Simulation summary

Within PBE, the (100) facet of tetragonal BaNiS2 [P4/nmm] (8.8 Å thick film) is found to have a ⟨d_NN⟩ of 2.462 angstrom, a separation of the film's two opposite outermost atomic planes of 6.748 angstrom and a shortest interatomic contact of 2.221 angstrom.
Within PBE, the (11-20) facet of trigonal MgZnSSe [P3m1] (12.1 Å thick film) is found to have a ⟨d_NN⟩ of 2.402 angstrom, a separation of the film's two opposite outermost atomic planes of 10.84 angstrom and a shortest interatomic contact of 2.289 angstrom.
Within PBE, the (11-20) facet of rhombohedral BaGeF6 [R-3m] (7.5 Å thick film) is found to have a ⟨d_NN⟩ of 1.955 angstrom, a separation of the film's two opposite outermost atomic planes of 6.357 angstrom and a shortest interatomic contact of 1.805 angstrom.
Within PBEsol, the (010) facet of monoclinic ScAl2In3N6 [C2/m] (9.4 Å thick film) is found to have a ⟨d_NN⟩ of 2.044 angstrom, a separation of the film's two opposite outermost atomic planes of 8.180 angstrom and a shortest interatomic contact of 1.940 angstrom.
Within PBE, the (100) surface of AlGa2P3 [Cmc21] (17.5 Å film) is found to have a ⟨d_NN⟩ of 2.361 angstrom, a separation of the film's two opposite outermost atomic planes of 15.86 angstrom and a shortest interatomic contact of 2.314 angstrom.
Within PBE, the (100) facet of monoclinic Ti5C2N3 [C2/m] (4.4 Å thick film) is found to have a ⟨d_NN⟩ of 1.951 angstrom, a separation of the film's two opposite outermost atomic planes of 3.384 angstrom and a shortest interatomic contact of 1.906 angstrom.
The (100) facet of tetragonal TiGeSb [P4/nmm] (3.7 Å thick film) was studied in PBEsol, where its ⟨d_NN⟩ equals 2.618 angstrom, its separation of the film's two opposite outermost atomic planes equals 2.127 angstrom and its shortest interatomic contact equals 2.536 angstrom.
Within PBEsol, the (010) surface of HfZrO4 [P21/c] (9.7 Å film) is found to have a ⟨d_NN⟩ of 1.999 angstrom, a separation of the film's two opposite outermost atomic planes of 9.212 angstrom and a shortest interatomic contact of 1.963 angstrom.
Within PBE, the (111) surface of Co [Fm-3m] (10.0 Å film) (remark: doubtful) is found to have a ⟨d_NN⟩ of 2.414 angstrom, a separation of the film's two opposite outermost atomic planes of 7.892 angstrom and a shortest interatomic contact of 2.407 angstrom.
The (110) facet of cubic TiNiSi [F-43m] (9.9 Å thick film) was studied in PBE, where its ⟨d_NN⟩ equals 2.353 angstrom, its separation of the film's two opposite outermost atomic planes equals 7.870 angstrom and its shortest interatomic contact equals 2.312 angstrom.
Within PBE, the (11-20) surface of HfWN2 [P-6m2] (5.9 Å film) is found to have a ⟨d_NN⟩ of 2.099 angstrom, a separation of the film's two opposite outermost atomic planes of 4.542 angstrom and a shortest interatomic contact of 2.014 angstrom.
Within PBEsol, the (010) facet of monoclinic SiC [Cm] (4.3 Å thick film) is found to have a ⟨d_NN⟩ of 1.705 angstrom, a separation of the film's two opposite outermost atomic planes of 3.800 angstrom and a shortest interatomic contact of 1.483 angstrom.